Compound  Symmetry  System  Method  Remark  Result
Sr2Cu4GaSn3  P-4m2  neutral Xe interstitial, 30-atom cell  r2SCAN+SOC  -  density of states within about 0.4 eV of the Fermi level 0.335 states/eV per atom
Sc$_{3}$Te$_{2}$Se$_{2}$  P$\bar{1}$  Y on the Sc site (next to 3 Se and 3 Te), substitution level 1/12  r2SCAN  -  substitution energy -0.40 eV
ScNi2  Fd-3m  Mg substituting for Sc, 1 in 8  r2SCAN  -  lattice constant a 6.841 Å; mean distance from the doped site to its 16 nearest neighbours 2.858 Å; change in volume per atom -0.596 %
Ti$_{8}$C$_{4}$N  R$\bar{3}$m  W on the Ti site (4-fold site), substitution level 1/16  r2SCAN  -  density of states within about 0.4 eV of the Fermi level 0.458 states/eV per atom
PtMn$_{5}$C$_{2}$  Immm  -  MACE-MPA-0 (machine-learned potential)  -  formation energy -0.18 eV per atom
Zr6PdSn2  P31m  Bi substituting for Sn, 1 in 6  r2SCAN  -  lattice constant a 7.984 Å; lattice constant c 3.622 Å; mean distance from the doped site to its 9 nearest neighbours 3.056 Å; change in volume per atom 0.568 %
LiNa$_{2}$PSe$_{4}$  I$\bar{4}$  (100) slab, slab thickness = 10.7 Å  AM05  -  calculated band gap 1.85 eV
ordered Cd$_{0.75}$Hg$_{0.25}$Te  P$\bar{4}$m2  -  r2SCAN  -  lattice constant a 4.645 Å; lattice constant c 13.10 Å
cuprous chromite (CuCrO$_{2}$)  Cmcm  Pb on the Cu site, substitution level 1/8  MS1  doubtful  net spin moment of the cell 0.000 μB; largest spin moment on one atom 2.756 μB
InHf3Zr2N4  Cm  -  r2SCAN  -  mean distance from Hf to its 3 nearest neighbours 2.243 Å; mean distance from Zr to its 3 nearest neighbours 2.310 Å
IrLa$_{4}$Se$_{2}$S  P2/m  neutral Se-on-S antisite, 32 atoms per supercell, pure elements as reference  r2SCAN+D3(BJ)-ATM  -  formation energy 0.49 eV
stannite copper cadmium germanium selenide  I$\bar{4}$2m  P on the Se site, substitution level 1/16  r2SCAN  -  lattice constant a 5.740 Å; lattice constant c 11.11 Å; mean distance from the doped site to its 4 nearest neighbours 2.312 Å; change in volume per atom -0.896 %
Pd$_{3}$ScIn$_{2}$  P4/mmm  -  HSE06  -  calculated band gap 0.00 eV
SnTa$_{4}$C$_{2}$As  P$\bar{6}$m2  Hf on the Ta site (site 1 of 2), substitution level 1/16  r2SCAN+SOC  -  substitution energy -0.96 eV
NiGeO3  R-3  (0001) surface, 13.6 Å film  r2SCAN+rVV10  -  largest spin moment on one atom 1.680 μB
Al$_{3}$Pt$_{2}$Y  P$\bar{3}$m1  Sn on the Al site, substitution level 1/27  r2SCAN+SOC  -  substitution energy 1.15 eV